- one Br atom on free-standing monolayer h-BN with a four-atom hole (one N and its three neighbours) whose 6 rim atoms are replaced by O: RPBE-D3(0) on r2SCAN+rVV10 geometries (remark: r2SCAN+rVV10 missed the one such barrier measured; the atom probably desorbs more easily than it passes; partly strain, at r2SCAN+rVV10's lattice constant) energy barrier for passing through the sheet from the landing site 1.96 eV
- single Zn atom adsorbed on a free-standing 1H-MoS2 monolayer containing one substitutional Re at one Mo site: HSE06+rVV10 on r2SCAN+rVV10 geometries (remark: not checked against measurements) energy barrier for passing through the monolayer from the landing site 3.95 eV
- Na (single atom) / pristine free-standing graphene: HSE06+rVV10 on r2SCAN+rVV10 geometries (remark: not checked against measurements) energy barrier for passing through the monolayer from the landing site 13.88 eV
- one Cr atom on substrate-free monolayer 1H-MoSe2 with an isolated O_Se point defect in the top Se sublayer: rev-vdW-DF2 on r2SCAN+rVV10 geometries (remark: not checked against measurements; assumes that the spin changes freely) Ea for penetration of the sheet from above, from the landing site 1.44 eV, energy barrier for penetration through the sheet from below, measured from the landing site 1.14 eV
- one Cu atom on free-standing monolayer 1T-TiS2 with one S vacancy in the upper face: RPBE on r2SCAN+rVV10 geometries (remark: not checked against measurements; assumes that the spin changes freely) Ea for penetration of the sheet from above, from the landing site 0.97 eV, energy barrier for penetration through the sheet from below, measured from the landing site 1.39 eV
- one silver atom on an unsupported 1T-phase HfSe2 monolayer with one selenium vacancy on the upper side: RPBE on r2SCAN+rVV10 geometries (remark: not checked against measurements) Ea for penetration of the sheet from above, from the landing site 2.53 eV, energy barrier for penetration through the sheet from below, measured from the landing site 0.88 eV
- isolated Ca atom on unsupported graphene with a divacancy whose rim has 4 C sites occupied by N: rev-vdW-DF2 on r2SCAN+rVV10 geometries (remark: not checked against measurements; leaving the opening costs more) energy barrier for passing through the monolayer from the landing site 2.06 eV
- single Ca atom on freestanding pristine monolayer 1T-TiS2: rev-vdW-DF2 on r2SCAN+rVV10 geometries (remark: not checked against measurements) energy barrier for passing through the monolayer from the landing site 4.26 eV
- single Mo adatom on free-standing monolayer h-BN with an H-terminated six-atom ring vacancy (6 rim atoms, one H each): r2SCAN+rVV10 (remark: not checked against measurements; the top is a crossing of two electronic states; a trap on the path costs more to leave; assumes that the spin changes freely) energy barrier for passing through the monolayer from the landing site 0.79 eV
- one Zn atom on free-standing pristine monolayer 1H-MoSe2: RPBE on r2SCAN+rVV10 geometries (remark: not checked against measurements) energy barrier for passing through the monolayer from the landing site 4.02 eV
- one F atom on free-standing graphene with a six-atom hole (one ring) whose 6 rim atoms each carry one H: HSE06-D3(BJ) on r2SCAN+rVV10 geometries (remark: r2SCAN+rVV10 missed the one such barrier measured; the top is no saddle, but the path's highest minimum; only between two bound sites, not for getting free; partly strain, at r2SCAN+rVV10's lattice constant) energy barrier for passing through the sheet from the landing site 0.00 eV
- one calcium atom on free-standing monolayer 1H-MoS2 with a vacancy of one molybdenum and all its six sulfur neighbours: rev-vdW-DF2 on r2SCAN+rVV10 geometries (remark: not checked against measurements; the empty opening is metastable; leaving the opening costs more) energy barrier for passing through the monolayer from the landing site 0.67 eV
- one Ga atom on free-standing monolayer 1H-TaS2 with one Ta vacancy: rev-vdW-DF2 (remark: not checked against measurements; a trap on the path costs more to leave) energy barrier for passing through the monolayer from the landing site 0.08 eV
- lone W atom on free-standing defective graphene with a two-atom vacancy: rev-vdW-DF2 on r2SCAN+rVV10 geometries (remark: not checked against measurements; assumes that the spin changes freely; leaving the opening costs more) energy barrier for passing through the monolayer from the landing site 1.79 eV
- single Au atom on free-standing graphene with a mono-H-terminated divacancy (4 rim atoms, one H each): RPBE on r2SCAN+rVV10 geometries (remark: not checked against measurements) energy barrier for passing through the monolayer from the landing site 2.38 eV
- isolated Pt atom on substrate-free single-layer h-BN with a 21.8° misorientation tilt boundary of pentagons and heptagons having homonuclear B-B bonds: r2SCAN+rVV10 (remark: not checked against measurements) Ea for penetration of the sheet from above, from the landing site 3.26 eV, energy barrier for penetration through the sheet from below, measured from the landing site 3.27 eV